4H-SiC [P6_3mc], pair made of a substitutional As impurity at the Si site and a substitutional Ti impurity at the Si site (As_Si–Ti_Si), ground-state structure at each charge state q; DFT-HSE06 (remark: not checked against measurements); hydrostatic strain-induced shift in formation energy for charge state q = 0 at ΔV/V = -1.5% 198 meV; hydrostatic strain-induced shift in formation energy for charge state q = 0 at ΔV/V = +1.5% -194 meV; formation energy at -2% (001) biaxial strain relative to the unstrained crystal, q = 0 552 meV; formation energy at +2% (001) biaxial strain relative to the unstrained crystal, q = 0 -569 meV; E_form(ε = -1%) − E_form(ε = 0), uniaxial σ ∥ [100], q = 0, lowest-energy orientation 97 meV; E_form(ε = +1%) − E_form(ε = 0), uniaxial σ ∥ [100], q = 0, lowest-energy orientation -131 meV
InP, pair made of a substitutional Be impurity at the In site and antisite P on the In sublattice (Be_In–P_In), ground-state structure at each charge state q; DFT-HSE06; change in defect formation energy at -1.5% volumetric strain under hydrostatic deformation, charge state +1, Fermi level at the VBM -261 meV; change in defect formation energy at +1.5% volumetric strain under hydrostatic deformation, charge state +1, Fermi level at the VBM 244 meV; change in defect formation energy at -2% biaxial strain in the (001) plane, most favorable orientation, charge state +1, Fermi level at the VBM -270 meV; change in defect formation energy at +2% biaxial strain in the (001) plane, most favorable orientation, charge state +1, Fermi level at the VBM 423 meV; formation energy at -1% strain under [110] uniaxial stress relative to the unstrained crystal, charge state +1, energetically most favourable orientation, Fermi level at the valence band maximum -34 meV; formation energy at +1% strain under [110] uniaxial stress relative to the unstrained crystal, charge state +1, energetically most favourable orientation, Fermi level at the valence band maximum 102 meV
hafnon (HfSiO4), pair made of a substitutional Al impurity at the Si site and an interstitial H atom (Al_Si–H_i), ground-state structure at each charge state q; DFT-HSE06 (remark: the pair may not be bound; not checked against measurements); change in defect formation energy at -1.5% volumetric strain under hydrostatic deformation, charge state -2, Fermi level at the VBM 194 meV; change in defect formation energy at +1.5% volumetric strain under hydrostatic deformation, charge state -2, Fermi level at the VBM -200 meV; formation energy at -2% (001) biaxial strain relative to the unstrained crystal, charge state -2, Fermi level at the valence band maximum 74 meV; formation energy at +2% (001) biaxial strain relative to the unstrained crystal, charge state -2, Fermi level at the valence band maximum -92 meV; formation energy at -1% strain under [100] uniaxial stress relative to the unstrained crystal, charge state -2, energetically most favourable orientation, Fermi level at the valence band maximum 5 meV; formation energy at +1% strain under [100] uniaxial stress relative to the unstrained crystal, charge state -2, energetically most favourable orientation, Fermi level at the valence band maximum -34 meV